formula & space group & case & method & remark & result & experimental value \\
\hline
3R-WS$_{2}$ & - & -2.4% uniaxial strain along [1-100] & HSE06+D3 & - & mean transverse strain 0.507 % & - \\
SrPdZn & P$\bar{6}$m2, No. 187 & - & HSE & - & density of states within about 0.2 eV of the Fermi level 0.387 states/eV per atom; mean Fermi velocity 7.476 10⁵ m/s; shear modulus (Hill average) 18.68 GPa; Young's modulus (Hill average) 49.60 GPa; elastic constant C11 86.52 GPa; elastic constant C12 54.97 GPa & - \\
Au$_{2}$Pd$_{3}$In & P$\bar{6}$m2, No. 187 & - & GGA-PBEsol & - & volume 17 Å³ per atom & - \\
Sc$_{2}$PtAg & P4/mmm, No. 123 & - & PET-OMat-S (machine-learned potential) & - & bulk modulus 98 GPa & - \\
AgCuGa$_{2}$O$_{4}$ & P$\bar{6}$m2, No. 187 & at 4.5 GPa & GGA-PBEsol & without LO-TO splitting & top optical phonon 750 cm⁻¹ & - \\
SrSiO3 & Pm-3m & -1.5% uniaxial strain along [110] & MACE-MPA-0+D3(BJ) (machine-learned potential) & - & energy relative to the unstrained cell 2.892 meV/atom; uniaxial stress, positive in tension -6.365 GPa & - \\
TiCoSi & P4/nmm, No. 129 & - & OFR2 & - & calculated band gap 0.0 eV & - \\
GeSi$_{7}$ & P$\bar{4}$m2, No. 115 & +1.5% biaxial strain in the (001) plane & Tersoff (force field) & - & energy relative to the unstrained cell 3.982 meV/atom; mean in-plane stress, positive in tension 2.072 GPa & - \\
Ga$_{3}$AlN$_{3}$P & P3m1, No. 156 & - & HSE & - & energy of formation -0.4 eV per atom & - \\
Ti$_{3}$Ir$_{2}$In$_{3}$ & P$\bar{6}$2m, No. 189 & - & HISS & - & density of states within about 0.2 eV of the Fermi level 0.152 states/eV per atom & - \\
KGaPo$_{2}$ & I4/mcm, No. 140 & - & optB88-vdW & doubtful: it includes the strain energy of another functional's geometry & energy of formation -0.6 eV per atom & - \\
α-V$_{2}$O$_{5}$ & - & -1.5% biaxial strain in the (100) plane & r²SCAN & - & static permittivity 18 & unstrained V2O5 (Pmmn): static permittivity = 13.84 \\
HfIr$_{2}$Ga & I4/mmm, No. 139 & - & HSE & - & lowest optical phonon at the zone centre (negative if imaginary) 127.1 cm⁻¹ & - \\
Cd$_{2}$Mg$_{2}$SSe$_{3}$ & P3m1, No. 156 & - & LDA & - & mean electron mass 0.12 electron masses & - \\
Li$_{2}$TlSbBr$_{6}$ & R$\bar{3}$, No. 148 & - & PET-OMat-S (machine-learned potential) & - & energy of formation -1.2 eV per atom & - \\
In$_{2}$BSb$_{3}$ & P3m1, No. 156 & - & PET-MAD-S 1.6+D3(BJ) (machine-learned potential) & - & shear modulus (Hill average) 23.19 GPa; Young's modulus (Hill average) 60.38 GPa; elastic constant C11 74.58 GPa; elastic constant C12 30.32 GPa; elastic constant C13 34.97 GPa; elastic constant C33 119.1 GPa & - \\
Ba$_{2}$SrCaS$_{4}$ & Cmmm, No. 65 & - & GGA-PBEsol & - & static permittivity 19 & - \\
Cd2Si2PAs3 & C2 & - & HSE & - & energy of formation -0.2 eV per atom & - \\
Zn$_{2}$GeSiN$_{4}$ & I$\bar{4}$, No. 82 & -2% biaxial strain in the (001) plane & GGA-PBEsol & - & volume 11 Å³ per atom & - \\
HfZrGeN & P$\bar{6}$m2, No. 187 & - & MACE-MPA-0 (machine-learned potential) & - & lowest optical phonon at the zone centre (negative if imaginary) 58.90 cm⁻¹ & - \\
Ag4Cl3Br & I-42m & +1.5% uniaxial strain along [001] & MACE-MPA-0 (machine-learned potential) & - & volume 29 Å³ per atom & - \\
HfAlS & P4/nmm, No. 129 & on the lattice of HfGaS & GGA-PBEsol & - & density of states within about 0.2 eV of the Fermi level 0.336 states/eV per atom; Drude plasma energy (mean over directions) 4.525 eV; Drude plasma energy (in the basal plane) 5.405 eV; Drude plasma energy (along c) 1.735 eV; resistivity times mean free path, ρλ (mean over directions) 17.08 10⁻¹⁶ Ω m²; resistivity times mean free path, ρλ (in the basal plane) 12.69 10⁻¹⁶ Ω m² & - \\
AlW$_{2}$C$_{2}$ & Immm, No. 71 & - & r²SCAN & - & density of states within about 0.2 eV of the Fermi level 0.299 states/eV per atom & - \\
Y$_{2}$SSe$_{2}$ & Immm, No. 71 & - & r²SCAN & - & energy of formation -2.3 eV per atom & - \\